## the aqueous reaction H2O + SiH(OH)2(GeH3) → Si(OH)3(GeH3) + H2, undissociated molecules at 1 mol/L in pure water, no explicit solvent
PBE0-D3(BJ)/SMD//B3LYP-D4 results
remark: checked against only a few measurements
Gibbs free energy of reaction at 25 °C: -83.0 kJ/mol

## reaction between SiF<sub>3</sub>(OSiH<sub>3</sub>) and H<sub>2</sub>SO<sub>4</sub> in aqueous solution giving SiF<sub>3</sub>(OS(O)<sub>2</sub>(OH)) and SiH<sub>3</sub>(OH), purely implicit solvation in pure water, undissociated molecules at 1 M
r²SCAN-D4/SMD//B3LYP-D4 results
remark: checked against only a few measurements
Gibbs free energy of reaction at 25 °C: 49.2 kJ/mol

## the aqueous reaction HF + SiF3(OAs(OH)2) → SiF4 + As(OH)3, undissociated molecules at 1 mol/L in pure water, no explicit solvent
ωB97M-V/SMD//B3LYP-D4 results
remark: checked against only a few measurements; the continuum hydrates HF too weakly
Gibbs free energy of reaction at 25 °C: -14.2 kJ/mol
reaction energy (electronic, no ZPE or thermal corrections): -2.0 kJ/mol

## the aqueous reaction HF + Si(OH)3(NHSiF3) → SiF3(NH2) + SiF(OH)3, undissociated molecules at 1 mol/L in pure water, no explicit solvent
ωB97M-V/SMD//B3LYP-D4 results
remark: checked against only a few measurements; the continuum hydrates HF too weakly
Gibbs free energy of reaction at 25 °C: -78.7 kJ/mol
reaction energy (electronic, no ZPE or thermal corrections): -66.1 kJ/mol

## reaction HF + Si(OH)<sub>3</sub>(OSiF(OH)<sub>2</sub>) → SiF<sub>2</sub>(OH)<sub>2</sub> + Si(OH)<sub>4</sub> in aqueous solution, purely implicit solvation in pure water, undissociated molecules at 1 M
LC-ωPBE-D3(BJ)/SMD//B3LYP-D4 results
remark: checked against only a few measurements; the continuum hydrates HF too weakly
Gibbs free energy of reaction at 25 °C: -23.7 kJ/mol

## the aqueous reaction H2O2 + GeCl(OH)3 → HCl + Ge(OH)3(OOH), undissociated molecules at 1 mol/L in pure water, no explicit solvent
LC-ωPBE-D3(BJ)/SMD//B3LYP-D4 results
remark: checked against only a few measurements
Gibbs free energy of reaction at 25 °C: 48.4 kJ/mol

## aqueous-phase reaction between Si(NH<sub>2</sub>)<sub>3</sub>(NHCH<sub>3</sub>) and HF forming CH<sub>3</sub>(NH<sub>2</sub>) and SiF(NH<sub>2</sub>)<sub>3</sub>, purely implicit solvation in pure water, undissociated molecules at 1 M
r²SCAN-D4/SMD//B3LYP-D4 results
remark: checked against only a few measurements; the continuum hydrates HF too weakly
Gibbs free energy of reaction at 25 °C: -106.6 kJ/mol

## the aqueous reaction H2O + Ga(OH)2(OGa(OH)2(H2O))(H2O) → Ga(OH)3(H2O) + Ga(OH)3(H2O), undissociated molecules at 1 mol/L in pure water, no explicit solvent
PBE0-D3(BJ)/SMD//B3LYP-D4 results
remark: checked against only a few measurements
Gibbs free energy of reaction at 25 °C: 42.8 kJ/mol

## aqueous-phase reaction between HF and Ge(OH)(SiH<sub>3</sub>)<sub>3</sub> forming GeF(OH)(SiH<sub>3</sub>)<sub>2</sub> and SiH<sub>4</sub>, purely implicit solvation in pure water, undissociated molecules at 1 M
LC-ωPBE-D3(BJ)/SMD//B3LYP-D4 results
remark: checked against only a few measurements; the continuum hydrates HF too weakly
Gibbs free energy of reaction at 25 °C: -46.3 kJ/mol

## the aqueous reaction H3PO4 + SiBr(SiH3)3 → HBr + Si(SiH3)3(OP(O)(OH)2), undissociated molecules at 1 mol/L in pure water, no explicit solvent
PBE0-D3(BJ)/SMD//B3LYP-D4 results
remark: checked against only a few measurements
Gibbs free energy of reaction at 25 °C: 34.2 kJ/mol

## HF(aq) + Y(OH)<sub>2</sub>(OYCl<sub>2</sub>(H<sub>2</sub>O))(H<sub>2</sub>O)(aq) → YFCl<sub>2</sub>(H<sub>2</sub>O)(aq) + Y(OH)<sub>3</sub>(H<sub>2</sub>O)(aq), purely implicit solvation in pure water, undissociated molecules at 1 M
ωB97M-V/C-PCM//B3LYP-D4 results
remark: checked against only a few measurements
Gibbs free energy of reaction at 25 °C: -10.0 kJ/mol

## aqueous-phase reaction between H<sub>2</sub>O and Si(OH)(GeH<sub>3</sub>)(SiH<sub>3</sub>)<sub>2</sub> forming Si(OH)<sub>2</sub>(GeH<sub>3</sub>)(SiH<sub>3</sub>) and SiH<sub>4</sub>, purely implicit solvation in pure water, undissociated molecules at 1 M
ωB97M-V/SMD//B3LYP-D4 results
remark: checked against only a few measurements
Gibbs free energy of reaction at 25 °C: -101.6 kJ/mol
reaction energy (electronic, no ZPE or thermal corrections): -84.8 kJ/mol